DFT results

Ba3Cu2PuO9 [C2/m, #12] by r2SCAN -> cell volume per atom 13.8 Å³ per atom
Sr2Ca2IrO6 [C2, #5] by r2SCAN -> cell volume per atom 13.8 Å³ per atom
C10H10CdCl2N2S2 [C2/c, #15] by r2SCAN+rVV10 -> cell volume per atom 12.4 Å³ per atom
Rb2TaI2Br4 [Fmmm, #69] by r2SCAN+rVV10 -> cell volume per atom 35.2 Å³ per atom
Tm3CuSiS7 [P6_3, #173] by r2SCAN -> cell volume per atom 19.4 Å³ per atom
BiCrSe2 [R-3m, #166] by r2SCAN+rVV10 -> cell volume per atom 24.4 Å³ per atom
Ba2AlIr3O12 [R-3m, #166] by r2SCAN -> cell volume per atom 13.6 Å³ per atom
Ba3Th2NpN6 [C2/m, #12] by r2SCAN -> cell volume per atom 19.0 Å³ per atom
KAg2IrF8 [P2/m, #10] by r2SCAN -> cell volume per atom 14.9 Å³ per atom
ZrFeCoSn [F-43m, #216] by r2SCAN -> cell volume per atom 15.6 Å³ per atom
Rb4HI2Cl [P2/m] by r2SCAN+rVV10 -> cell volume per atom 39.7 Å³ per atom
B8O [C2/m, #12] by r2SCAN -> cell volume per atom 7.4 Å³ per atom